First-principles data

When Zr2S (P63/mmc) (-1.5% uniaxial strain along [0001]) is calculated with GFN1-xTB (tight binding), the density of states within about 0.2 eV of the Fermi energy is 3.771 states/eV per atom, the energy relative to the unstrained structure is 1.205 meV per atom and the σ (uniaxial, tension positive) is -1.618 GPa.

We ran DFT (LDA) on N3NbTi2 (I4/mmm) and found that its calculated bandgap is 0.0 eV.

We ran DFT-PBEsol on C2InSiV4 (P-6m2) and found that its lowest optical phonon frequency at Γ (imaginary shown as negative) is 83.40 cm-1, its phonon-limited basal-plane resistivity at 300 K is 19.64 μΩ·cm, its c-axis resistivity due to electron-phonon scattering at 300 K is 76.75 μΩ·cm, its electron-phonon coupling constant λ is 0.288 and its electronic MFP λe (T = 300 K) is 5.741 nm.

When BiNbO6Pb2 (R3) is calculated with r²SCAN+rVV10, the E_form is -1.9 eV atom⁻¹.

We ran DFT-PBEsol on Cd4CuPt (P4/mmm) and found that its density of states within about 0.4 eV of the Fermi energy is 0.389 states/eV per atom and its maximum zone-centre vibrational frequency of the computational cell is 171.1 cm-1.

We ran PET-OMAD-S (machine-learned potential) on CaHgO2 (R-3m) and found that its cell volume per atom is 17 Å3/atom.

We ran HISS+SOC on C4TaWZr2 (P2/m) (on the lattice of TaWV2C4) and found that its calculated bandgap is 0.0 eV.

When Ti3Cr2 (R-3m) is calculated with SevenNet-0 (machine-learned potential) (remark: doubtful: it relaxed to a cell whose proportions differ from the given one's by over 8%), the K0 is 126 GPa.

We ran DFT-r2SCAN on Bi2SnZn (I-42d) (-0.75% uniaxial strain along [001]) and found that its lowest optical phonon frequency at Γ (imaginary shown as negative) is 30.09 cm-1.

When In5Ir4Mg3 (P-43m) is calculated with DFT-r2SCAN, the E_form is -0.3 eV atom⁻¹.

We ran DFT-HSE06 on lithium nitrate (R32) and found that its cell volume per atom is 10 Å3/atom.

We ran EAM (force field) on Al5CoPt (Cm) (remark: without LO-TO splitting) and found that its highest-frequency Γ mode without LO–TO splitting is 316 cm-1.

When PbSi4C5 (I-4) is calculated with DFT-PBEsol, the n∞ (orientational average) is 2.939 and the refractive index difference ne − no is 0.020.

When epsilon-Hf3N2 is calculated with DFT (LDA), the cell volume per atom is 13 Å3/atom.

When Ag2ZnGeS4 (I-42m) is calculated with DFT (LDA), the E_form is -0.5 eV atom⁻¹. Experimentally, Ag2ZnGeS4 (phase not stated) has a formation enthalpy of -449.2 kJ/mol, or -0.582 eV/atom (298 K).

We ran r²SCAN+SOC on B2 VRu (Pm-3m) and found that its calculated bandgap is 0.0 eV. In experiments on VRu (Pm-3m), the band gap is 0 eV (CsCl type, a metal, no gap).